First-principles data

formula & symmetry & case & theory & remark & result & observed \\
\hline
rutile RuO$_{2}$ & - & uniaxial strain ∥ [100]: +1% & PBEsol & - & DOS within ~0.2 eV of E$_{F}$ 0.588 states/eV per atom; Drude ħω_p (rms average over x, y and z) 3.643 eV; orientationally averaged ρλ figure of merit 11.65 10⁻¹⁶ Ω m²; strain energy 0.275 meV per atom; σ (uniaxial, tension positive) 0.892 GPa & unstrained RuO2 (P42/mnm): plasma energy 5.22 eV (Drude term of Drude-Lorentz fit, bulk) \\
HfNiP & P-6m2 & - & HISS+SOC & - & calculated bandgap energy 0.00 eV & - \\
monoclinic Li$_{2}$MgGeSe$_{2}$S$_{2}$ & #5 & - & r2SCAN & - & orientationally averaged electronic relative permittivity ε$_{r}$,∞ 4.464; orientationally averaged refractive index in the long-wavelength limit 2.113 & - \\
3R-MoSe2 & R3m & - & r2SCAN+D3(BJ) & - & calculated direct gap E$_{g}$,dir 1.571 eV & MoSe2 (2H, P63/mmc): smallest direct gap 1.69 eV (single crystal, 77 K, A exciton series limit, E perpendicular to c, exciton absorption series) \\
tetragonal Y$_{2}$ZnSb$_{4}$ & #115 & - & r2SCAN & - & 300 K lattice-scattering resistivity in the basal plane 18.45 micro-ohm cm; ρ$_{ph}$(300 K) along c 106.9 micro-ohm cm; λ 0.395; conduction-electron mean free path at 300 K 8.790 nm & - \\
rhombohedral LiCrSe$_{2}$ & #160 & - & HSE06 & without LO-TO splitting & maximum zone-center phonon frequency (no LO-TO splitting) 406 cm^-1 & - \\
monoclinic Cu$_{2}$InGaO$_{4}$ & #12 & - & HSE06 & - & calculated direct gap E$_{g}$,dir 2.157 eV & - \\
hexagonal SnZnSe$_{2}$ & #186 & - & rVV10 & - & incompressibility 28 GPa & - \\